Relaxed structures from a DFT study of these cases:
- an O vacancy with added 2 H near the interface of Al2O3 on Ga-terminated GaAs(001)
- an O vacancy near the interface of Al2O3 on Ga-terminated GaAs(001)

They can include metastable forms and reference structures, such as a clean host or a free molecule. Learned potentials proposed many of the starting structures, and made any amorphous part.

A periodic cell (Al56As48Ga56H4O94), relaxed in r2SCAN:
258
Lattice="11.3358 0 0 0 11.3358 0 -0.0466 0.1965 31.2178" pbc="T T T"
Ga 8.672 8.694 0.177
Ga 8.168 2.75 0.292
O 1.72 4.081 0.267
Ga 5.791 5.522 0.346
Ga 2.59 8.819 0.251
Ga 0.141 11.25 0.317
Ga 5.276 0.478 0.511
Ga 2.865 2.907 0.994
As 9.824 4.299 1.392
As 1.268 7.156 1.484
As 7.069 7.275 1.5
As 4.11 10.061 1.716
As 9.9 10.063 1.744
As 1.34 1.332 1.916
As 6.969 1.464 1.896
As 4.366 4.449 1.963
Ga 8.465 5.746 2.92
Ga 11.227 2.969 2.989
Ga 2.695 5.847 3.046
Ga 5.616 8.615 3.01
Ga 11.301 8.539 3.054
Ga 8.457 0.046 3.204
Ga 5.702 2.977 3.336
Ga 2.787 11.351 3.299
As 1.328 4.351 4.449
As 9.853 7.13 4.442
As 9.853 1.57 4.503
As 4.167 7.236 4.46
As 7.004 9.965 4.534
As 4.204 1.515 4.607
As 7.138 4.444 4.568
As 1.326 9.929 4.582
Ga 11.264 0.107 5.905
Ga 2.74 2.95 5.929
Ga 11.265 5.749 5.897
Ga 5.593 5.815 5.889
Ga 8.448 8.54 5.903
Ga 5.627 0.087 5.976
Ga 8.48 2.959 5.966
Ga 2.788 8.582 5.97
As 1.342 1.508 7.342
As 7.045 1.535 7.349
As 4.191 4.373 7.304
As 1.35 7.157 7.333
As 9.855 10.005 7.301
As 9.879 4.356 7.375
As 7.009 7.183 7.35
As 4.192 10.016 7.369
Ga 8.464 0.093 8.728
Ga 5.602 2.958 8.737
Ga 2.775 5.761 8.739
Ga 11.279 8.603 8.734
Ga 2.766 0.094 8.767
Ga 11.274 2.918 8.772
Ga 8.419 5.754 8.765
Ga 5.614 8.615 8.775
As 4.196 1.53 10.14
As 1.358 4.353 10.142
As 9.844 7.194 10.139
As 9.858 1.487 10.177
As 7 4.354 10.203
As 4.173 7.192 10.155
As 1.357 9.995 10.188
As 7.056 10.039 10.15
Ga 5.651 0.138 11.541
Ga 2.758 2.93 11.536
Ga 11.269 5.778 11.534
Ga 11.274 0.074 11.605
Ga 8.427 2.896 11.587
Ga 5.569 5.812 11.599
Ga 2.776 8.573 11.623
Ga 8.441 8.602 11.569
As 9.879 4.343 12.927
As 4.105 4.38 12.949
As 4.278 10.023 12.927
As 1.377 1.515 12.963
As 7.007 1.521 13.044
As 1.318 7.136 13.029
As 6.992 7.254 13.001
As 9.869 9.958 13.023
Ga 2.932 0.152 14.287
Ga 8.431 5.765 14.273
Ga 5.513 3.017 14.36
Ga 11.313 2.966 14.363
Ga 8.42 11.341 14.41
Ga 2.654 5.659 14.472
Ga 11.295 8.565 14.487
Ga 5.622 8.702 14.502
As 9.856 1.509 15.676
As 6.94 4.501 15.692
As 4.094 7.182 15.712
As 1.542 10.062 15.683
As 4.111 1.654 15.771
As 9.78 7.053 15.844
As 1.264 4.227 16.033
As 7.088 10.079 16.04
Ga 0.236 0.335 16.904
Ga 8.294 2.914 16.88
Ga 5.769 0.568 17.153
Ga 5.673 6.071 17.158
Ga 2.742 8.535 17.217
Ga 10.723 5.29 17.292
Ga 8.313 8.284 17.36
Ga 2.586 2.695 17.584
O 7.09 1.874 17.926
O 9.411 3.972 17.944
H 1.061 8.043 17.923
O 6.687 7.512 18.006
O 1.34 1.316 18.14
H 5.044 5.284 18.309
O 11.007 10.685 18.354
O 4.699 11.346 18.496
O 4.031 3.087 18.57
O 3.832 8.559 18.648
H 2.019 4.381 18.828
O 9.59 8.328 18.77
Al 0.038 9.041 18.91
O 10.929 5.51 19.138
Al 0.895 0.225 19.566
O 1.655 9.955 19.627
Al 7.264 2.185 19.665
Al 9.905 3.941 19.677
Al 6.216 7.711 19.748
Al 1.077 4.952 19.995
Al 3.271 9.454 20.024
Al 5.024 0.455 20.085
O 8.974 2.311 20.06
Al 4.538 3.544 20.136
O 0.169 3.228 20.214
O 6.409 3.719 20.171
O 6.763 0.594 20.34
O 7.736 6.924 20.326
O 1.888 6.588 20.407
O 5.33 6.349 20.505
Al 9.24 7.805 20.509
O 6.114 9.276 20.596
O 11.131 8.534 20.667
O 10.782 11.375 20.763
O 1.751 1.087 20.948
O 4.462 1.944 20.937
Al 7.162 5.303 20.854
O 8.957 4.764 20.957
Al 3.593 6.508 20.995
O 3.456 4.585 21.144
O 3.966 10.793 21.127
O 8.76 9.376 21.235
Al 9.654 1.272 21.277
O 3.696 8.3 21.292
Al 7.345 10.467 21.298
Al 0.554 7.04 21.525
Al 0.849 2.452 21.617
O 0.327 5.201 21.724
Al 10.389 9.921 21.673
Al 3.249 1.099 21.888
O 9.957 7.054 22.12
O 8.53 0.351 22.205
Al 4.987 9.229 22.23
Al 9.949 5.21 22.448
O 10.698 2.024 22.52
O 6.831 5.263 22.594
O 2.193 2.792 22.762
O 3.545 6.396 22.913
O 6.424 10.355 22.888
Al 3.111 4.458 22.961
O 1.053 7.679 23.091
O 6.022 7.877 23.056
O 6.686 2.1 23.294
Al 5.429 6.174 23.321
O 8.988 3.869 23.425
O 10.811 9.802 23.356
O 3.985 0.749 23.464
Al 7.194 3.803 23.552
O 4.743 4.298 23.604
O 3.708 9.333 23.645
Al 7.667 0.38 23.781
Al 2.697 7.806 23.759
Al 10.649 7.546 23.897
Al 9.848 2.469 24.024
O 10.666 5.768 24.08
Al 7.122 8.882 24.086
O 1.505 0.74 24.24
Al 5.323 1.58 24.265
O 2.156 4.414 24.542
O 8.274 10.182 24.522
Al 0.404 10.733 24.536
Al 3.103 10.837 24.51
Al 1.591 2.603 24.611
O 8.812 7.798 24.7
O 8.79 1.387 24.869
O 11.198 3.073 24.956
O 5.271 6.272 25.074
O 1.763 9.782 25.142
O 6.441 0.497 25.238
O 6.802 4.194 25.213
Al 4.998 4.426 25.409
O 4.651 2.616 25.498
Al 10.866 4.766 25.459
O 2.353 7.178 25.468
Al 9.502 9.394 25.506
O 11.046 8.182 25.592
O 6.13 8.952 25.637
O 10.594 10.806 25.858
Al 2.28 5.444 26.006
O 4.015 11.374 25.969
Al 1.368 8.463 26.246
Al 5.845 7.321 26.335
O 2.04 2.293 26.388
O 9.396 5.113 26.385
Al 5.674 10.516 26.405
Al 7.806 1.158 26.451
Al 8.957 7.106 26.523
Al 3.71 1.709 26.622
Al 7.601 4.563 26.746
O 3.78 4.847 26.678
O 0.668 5.208 26.74
O 7.335 6.498 26.812
O 7.942 2.784 27.078
O 8.88 8.918 27.1
O 4.622 7.22 27.596
Al 10.549 11.094 27.587
O 6.702 11.488 27.637
O 9.089 0.692 27.844
Al 0.879 2.299 27.786
O 2.107 8.985 27.794
O 6.078 4.517 27.853
O 4.854 9.823 27.88
O 0.72 0.553 28.04
O 10.688 3.16 28.009
O 9.943 6.919 28.013
Al 10.39 5.174 28.14
O 4.367 1.67 28.233
Al 4.538 5.527 28.289
Al 3.768 8.521 28.422
Al 9.033 2.648 28.468
O 11.02 9.696 28.526
O 8.657 4.511 28.81
Al 9.662 8.553 28.779
Al 4.841 11.303 28.799
Al 1.439 10.341 28.93
O 1.876 2.839 29.133
O 3.082 5.364 29.173
Al 7.706 11.456 29.246
Al 6.977 4.868 29.337
O 3.036 11.286 29.31
Al 3.151 1.717 29.548
O 0.123 5.359 29.591
O 8.435 9.838 29.725
Al 1.731 4.575 29.81
O 5.722 6.064 29.753
O 8.294 1.847 29.913
O 3.553 8.47 30.104
O 6.022 11.448 30.109
H 10.787 0.947 30.395
O 9.794 7.724 30.484
O 1.187 10.133 30.715
O 6.899 4.227 30.965
O 3.951 1.975 31.071
Ga 10.874 6.264 31.153

A periodic cell (Al56As48Ga56H4O94, charge -2), relaxed in r2SCAN:
258
Lattice="11.3358 0 0 0 11.3358 0 -0.0466 0.1965 31.2178" pbc="T T T"
Ga 8.671 8.719 0.178
Ga 2.582 8.838 0.229
Ga 8.164 2.769 0.278
O 1.71 4.085 0.284
Ga 5.8 5.538 0.344
Ga 0.143 11.27 0.322
Ga 5.271 0.491 0.488
Ga 2.876 2.915 0.983
As 9.836 4.303 1.383
As 1.283 7.162 1.473
As 7.092 7.278 1.503
As 4.127 10.059 1.696
As 9.919 10.066 1.748
As 1.367 1.331 1.916
As 6.979 1.461 1.878
As 4.385 4.448 1.956
Ga 8.493 5.745 2.92
Ga 11.253 2.972 2.978
Ga 2.719 5.85 3.036
Ga 5.641 8.617 3.002
Ga 11.328 8.539 3.054
Ga 8.477 0.053 3.198
Ga 5.727 2.972 3.33
Ga 2.817 11.345 3.294
As 1.366 4.342 4.436
As 9.89 7.121 4.44
As 4.208 7.224 4.447
As 9.891 1.562 4.493
As 7.039 9.956 4.525
As 4.239 1.503 4.604
As 7.175 4.431 4.56
As 1.366 9.916 4.58
Ga 11.305 0.096 5.905
Ga 2.781 2.942 5.931
Ga 11.314 5.738 5.893
Ga 5.639 5.803 5.889
Ga 8.49 8.533 5.905
Ga 5.668 0.073 5.974
Ga 8.529 2.952 5.961
Ga 2.84 8.566 5.965
As 1.392 1.489 7.338
As 7.101 1.516 7.329
As 4.246 4.356 7.3
As 1.417 7.128 7.32
As 7.066 7.16 7.347
As 9.907 9.987 7.3
As 9.944 4.337 7.365
As 4.25 9.987 7.364
Ga 8.516 0.083 8.73
Ga 5.67 2.933 8.731
Ga 0.021 8.576 8.722
Ga 2.824 0.065 8.764
Ga -0.005 2.899 8.784
Ga 2.838 5.739 8.754
Ga 8.496 5.736 8.766
Ga 5.676 8.586 8.787
As 4.283 1.481 10.117
As 1.445 4.304 10.149
As 9.952 7.157 10.123
As 7.129 10.011 10.143
As 9.909 1.471 10.179
As 7.09 4.314 10.18
As 4.236 7.167 10.169
As 1.421 9.965 10.177
Ga 2.855 2.857 11.539
Ga 8.58 8.603 11.542
Ga 5.715 0.088 11.559
Ga 8.494 2.877 11.631
Ga 0.028 5.73 11.554
Ga 5.67 5.764 11.579
Ga -0.008 11.378 11.598
Ga 2.839 8.558 11.652
As 1.468 1.425 12.943
As 4.25 4.284 12.908
As 9.975 4.302 12.946
As 7.122 7.243 12.895
As 1.392 7.116 13.033
As 4.318 10.031 12.971
As 9.962 9.952 13.047
As 7.08 1.443 13.065
Ga 8.534 5.806 14.248
Ga 0.085 2.853 14.354
Ga 5.597 2.906 14.413
Ga 2.848 5.641 14.373
Ga 5.785 8.677 14.399
Ga 2.877 11.374 14.43
Ga 8.532 11.339 14.499
Ga 0.068 8.578 14.552
As 4.413 7.066 15.525
As 7.154 4.344 15.579
As 10.01 1.444 15.782
As 1.44 4.24 15.846
As 9.881 7.091 15.831
As 4.082 1.626 15.876
As 1.722 9.815 15.9
As 7.127 10.004 16.053
Ga 9.083 3.531 16.759
Ga 0.34 0.142 16.991
Ga 10.86 5.139 17.039
Ga 5.812 5.759 16.993
Ga 5.612 0.315 17.162
Ga 3.099 7.962 17.306
Ga 8.22 8.075 17.352
Ga 2.405 2.714 17.571
H 2.031 6.926 17.675
H 0.334 7.994 17.795
O 6.696 7.166 17.935
H 4.983 4.859 17.957
O 1.329 1.273 18.195
O 6.194 1.703 18.345
O 8.572 3.491 18.525
O 10.994 10.638 18.498
O 4.34 8.348 18.635
O 4.589 11.006 18.584
Al 10.988 8.907 18.848
O 11.132 4.952 18.903
O 9.265 8.236 18.916
O 2.803 3.866 18.981
Al 7.418 2.4 19.49
O 2.049 10.028 19.452
Al 5.834 7.61 19.559
Al 1.018 11.399 19.646
Al 3.739 9.705 19.69
Al 5.297 0.775 19.761
Al 9.924 3.778 19.773
O 6.315 3.79 20.149
Al 4.35 3.946 20.098
Al 1.289 4.727 20.073
O 4.918 6.079 20.241
O 1.796 6.571 20.246
O 6.922 0.614 20.395
O 8.994 2.288 20.434
O 0.263 3.115 20.414
O 7.363 6.862 20.387
O 6.135 9.184 20.529
O 4.349 2.127 20.565
Al 8.84 7.74 20.617
O 11.171 8.596 20.625
Al 7.183 5.188 20.846
O 8.989 4.858 20.922
O 10.864 11.307 20.899
Al 3.407 6.665 20.973
O 1.839 0.944 21.093
O 3.733 8.416 21.111
O 4.33 10.909 21.062
O 3.054 4.63 21.256
O 8.694 9.352 21.298
Al 7.284 10.457 21.269
Al 0.511 7.079 21.387
Al 9.676 1.138 21.451
Al 3.495 1.009 21.647
O 0.256 5.294 21.648
Al 10.355 9.821 21.684
Al 0.873 2.235 21.776
O 9.823 7.11 22.096
Al 4.961 9.29 22.117
O 8.557 0.226 22.344
Al 9.951 5.266 22.419
O 6.72 5.229 22.57
O 10.718 1.865 22.712
O 2.004 2.904 22.931
O 3.459 6.544 22.887
O 6.401 10.332 22.899
Al 2.879 4.544 23.034
O 0.99 7.7 23.009
O 5.95 7.882 23.035
O 6.637 2.135 23.275
Al 5.318 6.201 23.297
O 3.935 0.863 23.369
O 8.98 3.884 23.398
O 10.692 9.697 23.42
Al 7.192 3.814 23.531
O 3.642 9.434 23.536
O 4.548 4.393 23.601
Al 2.603 7.935 23.741
Al 7.6 0.372 23.801
Al 10.602 7.621 23.845
Al 9.798 2.486 24.078
O 10.622 5.83 24.06
Al 7.032 8.915 24.058
Al 5.256 1.649 24.223
O 1.451 0.745 24.314
Al 3.023 10.925 24.399
Al 0.337 10.73 24.506
O 1.983 4.535 24.639
Al 1.488 2.647 24.658
O 8.753 7.829 24.701
O 8.148 10.214 24.651
O 8.702 1.424 24.904
O 1.714 9.744 25.029
O 11.109 3.111 25.056
O 5.225 6.292 25.066
O 6.341 0.556 25.23
O 6.731 4.203 25.184
Al 4.913 4.471 25.372
Al 10.862 4.841 25.444
O 4.572 2.665 25.472
O 2.316 7.237 25.473
Al 9.44 9.406 25.496
O 10.988 8.17 25.612
O 6.029 8.97 25.615
O 10.56 10.808 25.856
O 3.926 11.408 25.901
Al 2.227 5.532 26.068
Al 1.308 8.503 26.219
Al 5.8 7.344 26.314
Al 5.588 10.549 26.339
Al 7.729 1.193 26.445
O 1.988 2.338 26.416
O 9.36 5.144 26.37
Al 8.933 7.125 26.506
Al 3.65 1.73 26.584
Al 7.549 4.596 26.702
O 3.736 4.895 26.695
O 0.6 5.293 26.805
O 7.297 6.524 26.793
O 7.893 2.82 27.09
O 8.851 8.937 27.116
O 6.631 0.18 27.627
O 4.593 7.249 27.602
Al 10.496 11.103 27.578
O 9.029 0.699 27.844
Al 0.835 2.318 27.802
O 2.059 9.038 27.762
O 4.79 9.869 27.833
O 6.06 4.552 27.862
O 0.664 0.574 28.046
O 10.658 3.182 28.035
O 9.89 6.932 28.029
Al 10.388 5.204 28.128
O 4.332 1.702 28.193
Al 4.525 5.556 28.292
Al 3.723 8.566 28.381
Al 8.996 2.693 28.467
O 10.982 9.723 28.541
Al 4.846 11.349 28.748
O 8.658 4.536 28.84
Al 9.632 8.567 28.77
Al 1.406 10.377 28.916
O 1.843 2.85 29.151
O 3.098 5.352 29.219
Al 7.687 11.476 29.221
Al 6.978 4.905 29.329
O 3.017 11.315 29.289
Al 3.137 1.739 29.526
O 0.123 5.386 29.597
O 8.405 9.858 29.735
Al 1.72 4.585 29.826
O 5.732 6.107 29.76
O 8.276 1.868 29.91
O 3.511 8.486 30.063
O 6.002 11.472 30.085
H 10.773 0.985 30.424
O 9.791 7.75 30.49
O 1.178 10.157 30.708
O 3.952 1.993 31.047
O 6.891 4.244 30.957
Ga 10.866 6.288 31.147

A periodic cell (Al56As48Ga56H4O94, charge -2), relaxed in r2SCAN:
258
Lattice="11.3358 0 0 0 11.3358 0 -0.0466 0.1965 31.2178" pbc="T T T"
Ga 8.679 8.746 0.163
Ga 2.594 8.849 0.248
Ga 8.201 2.785 0.281
O 1.768 4.107 0.256
Ga 0.162 11.281 0.337
Ga 5.833 5.537 0.362
Ga 5.295 0.504 0.506
Ga 2.901 2.935 1.006
As 9.872 4.313 1.381
As 1.304 7.16 1.469
As 7.122 7.287 1.5
As 4.147 10.07 1.704
As 9.942 10.067 1.748
As 1.398 1.335 1.924
As 7.018 1.465 1.872
As 4.419 4.453 1.978
Ga 8.508 5.731 2.922
Ga 11.26 2.952 2.993
Ga 2.744 5.861 3.049
Ga 5.649 8.605 3.005
Ga 0.016 8.534 3.053
Ga 8.502 0.048 3.203
Ga 5.761 2.964 3.339
Ga 2.839 11.343 3.309
As 1.387 4.339 4.431
As 9.912 7.112 4.435
As 9.909 1.545 4.519
As 4.228 7.221 4.476
As 7.058 9.949 4.517
As 4.27 1.498 4.611
As 7.199 4.419 4.584
As 1.385 9.907 4.592
Ga 11.307 0.062 5.922
Ga 2.787 2.928 5.924
Ga 11.32 5.714 5.893
Ga 5.64 5.774 5.901
Ga 8.495 8.51 5.895
Ga 5.684 0.047 5.981
Ga 8.53 2.916 5.985
Ga 2.84 8.544 5.986
As 1.405 1.466 7.33
As 4.246 4.327 7.321
As 1.416 7.101 7.343
As 7.074 7.137 7.342
As 9.911 9.947 7.318
As 7.108 1.477 7.368
As 9.951 4.308 7.373
As 4.261 9.964 7.374
Ga 5.648 2.885 8.748
Ga 0.007 8.533 8.743
Ga -0.004 2.854 8.777
Ga 2.832 5.701 8.771
Ga 8.482 5.692 8.757
Ga 5.681 8.547 8.784
Ga 2.818 11.37 8.759
Ga 8.521 11.362 8.758
As 9.937 7.101 10.146
As 4.265 1.431 10.16
As 9.934 1.414 10.195
As 1.434 4.257 10.172
As 7.069 4.278 10.184
As 4.242 7.136 10.181
As 1.423 9.935 10.185
As 7.125 9.955 10.186
Ga 2.82 2.8 11.569
Ga 8.454 2.792 11.584
Ga 0.008 5.675 11.56
Ga 5.634 5.704 11.586
Ga 2.825 8.515 11.645
Ga 8.553 8.512 11.57
Ga 0.001 11.314 11.627
Ga 5.692 11.358 11.586
As 4.191 4.247 12.949
As 9.935 4.222 12.924
As 1.457 1.371 13.029
As 1.383 7.064 13.039
As 7.097 7.147 12.952
As 4.301 9.964 13.024
As 7.064 1.391 13.075
As 9.965 9.85 13.069
Ga 8.533 5.687 14.256
Ga -0.001 2.809 14.353
Ga 5.548 2.849 14.385
Ga 2.74 5.565 14.413
Ga 5.741 8.574 14.435
Ga 8.47 11.195 14.44
Ga 2.927 11.349 14.503
Ga 0.068 8.473 14.566
As 7.107 4.277 15.602
As 4.343 6.969 15.588
As 9.964 1.307 15.725
As 1.28 4.159 15.928
As 9.812 6.97 15.875
As 1.709 9.779 15.921
As 4.135 1.638 15.99
As 7.118 9.909 16.08
Ga 8.437 2.768 16.887
Ga 5.742 5.659 17.04
Ga 0.308 11.428 17
Ga 5.812 0.377 17.176
Ga 10.825 5.204 17.228
Ga 3.08 8.019 17.318
Ga 8.149 7.982 17.37
Ga 2.352 2.699 17.625
H 2.075 6.985 17.843
H 0.289 7.921 17.797
O 7.125 1.825 17.943
O 9.483 3.91 17.954
H 4.991 4.676 18.034
O 6.647 7.039 18.011
O 1.244 1.254 18.229
O 10.992 10.562 18.503
O 4.388 8.458 18.618
O 4.72 11.209 18.623
Al 10.925 8.841 18.827
O 9.221 8.185 18.946
O 2.764 3.942 19.012
O 11.275 5.265 19.023
O 2.112 10.083 19.469
Al 7.345 2.289 19.638
Al 5.805 7.651 19.556
Al 1.003 11.393 19.632
Al 10.09 3.946 19.657
Al 3.765 9.722 19.733
Al 4.318 4.097 20.038
Al 5.074 0.723 20.056
O 9.05 2.375 20.105
O 6.422 3.79 20.067
Al 1.378 4.847 20.091
O 4.887 6.052 20.204
O 0.309 3.218 20.334
O 1.855 6.676 20.316
O 6.781 0.745 20.358
O 7.302 6.938 20.473
O 6.12 9.322 20.506
O 4.319 2.236 20.643
O 11.184 8.637 20.615
Al 8.807 7.788 20.651
O 9.024 4.899 20.831
Al 7.219 5.223 20.822
O 10.827 11.375 20.834
Al 3.443 6.705 21.04
O 1.786 1.001 21.072
O 3.842 8.44 21.117
Al 7.29 10.534 21.25
O 4.199 11.002 21.176
Al 9.677 1.27 21.292
O 3.06 4.703 21.287
O 8.699 9.431 21.294
Al 0.524 7.13 21.395
Al 10.382 9.884 21.638
Al 0.869 2.343 21.707
O 0.291 5.334 21.676
Al 3.355 1.206 21.803
O 9.817 7.145 22.084
O 8.487 0.417 22.189
Al 4.995 9.332 22.183
Al 9.966 5.303 22.389
O 6.716 5.25 22.53
O 10.687 1.998 22.576
O 2.114 2.858 22.87
O 3.509 6.603 22.922
O 6.422 10.407 22.874
O 1.004 7.743 23.016
O 6.002 7.935 23.039
Al 2.939 4.568 23.055
O 6.629 2.189 23.266
O 8.972 3.932 23.325
Al 5.361 6.251 23.332
O 3.957 0.913 23.443
O 10.732 9.773 23.361
Al 7.189 3.863 23.531
O 4.593 4.439 23.64
O 3.677 9.459 23.56
Al 7.627 0.431 23.751
Al 10.609 7.65 23.837
Al 2.607 7.976 23.782
Al 9.806 2.54 24.007
O 10.622 5.862 24.037
Al 7.101 8.944 24.068
O 1.465 0.764 24.284
Al 5.298 1.68 24.277
Al 3.06 10.947 24.442
O 8.231 10.264 24.545
Al 0.366 10.744 24.491
Al 1.52 2.65 24.637
O 1.999 4.531 24.601
O 8.762 7.875 24.677
O 8.738 1.463 24.836
O 11.133 3.14 24.97
O 1.744 9.759 25.03
O 5.282 6.349 25.086
O 6.4 0.572 25.21
O 6.79 4.273 25.179
Al 4.983 4.518 25.422
Al 10.875 4.862 25.415
O 4.647 2.707 25.524
O 2.311 7.253 25.476
Al 9.463 9.452 25.489
O 11.001 8.221 25.577
O 6.1 9.024 25.619
O 10.589 10.844 25.834
O 3.97 11.45 25.921
Al 2.237 5.539 26.054
Al 1.313 8.526 26.239
O 9.385 5.184 26.332
Al 5.853 7.399 26.34
Al 7.785 1.21 26.422
O 2.013 2.362 26.388
Al 5.64 10.592 26.372
Al 8.962 7.162 26.497
Al 3.685 1.775 26.612
Al 7.601 4.632 26.728
O 3.748 4.932 26.669
O 0.614 5.302 26.762
O 7.337 6.567 26.811
O 7.917 2.841 27.041
O 8.865 8.973 27.087
O 6.694 0.205 27.6
O 4.626 7.292 27.595
Al 10.536 11.144 27.563
O 9.08 0.751 27.794
Al 0.859 2.349 27.794
O 6.049 4.585 27.811
O 2.086 9.065 27.757
O 4.816 9.902 27.839
O 0.701 0.605 28.028
O 10.673 3.212 27.991
O 9.942 6.976 27.989
Al 10.405 5.235 28.105
O 4.348 1.718 28.219
Al 4.517 5.601 28.289
Al 9.013 2.706 28.429
Al 3.744 8.592 28.388
O 11.012 9.745 28.495
O 8.625 4.572 28.738
Al 9.65 8.607 28.763
Al 4.815 11.356 28.794
Al 1.421 10.394 28.93
O 1.873 2.893 29.122
O 3.026 5.458 29.12
Al 7.695 11.51 29.219
Al 6.954 4.898 29.308
O 3.013 11.345 29.299
Al 3.142 1.771 29.552
O 0.112 5.387 29.576
O 8.438 9.905 29.698
Al 1.724 4.628 29.809
O 5.687 6.07 29.756
O 8.29 1.896 29.871
O 3.536 8.544 30.063
O 6.018 11.489 30.076
H 10.809 0.99 30.416
O 9.793 7.786 30.449
O 1.183 10.156 30.702
O 6.924 4.25 30.931
O 3.98 2.015 31.052
Ga 10.86 6.316 31.136
